Computed values

Crystal, Space group, Functional, Result
Ga2SiSe, "I-42d, #122", DFT (r2SCAN), atomic volume 23.1 A^3/atom
Ti4CN3, "Pm-3m, #221", DFT (r2SCAN), "relative spread of the superconducting gap over the Fermi surface (r2SCAN, with any SOC correction) 51 %; clean-limit London penetration depth (r2SCAN, with any spin-orbit correction) 38 nm; ξ_clean (r²SCAN, incl. spin-orbit coupling correction, if any) 105 nm; λep⟨(ħω)²⟩ in r²SCAN, including any correction for spin–orbit coupling 1178 meV²; ωln 36.1 meV"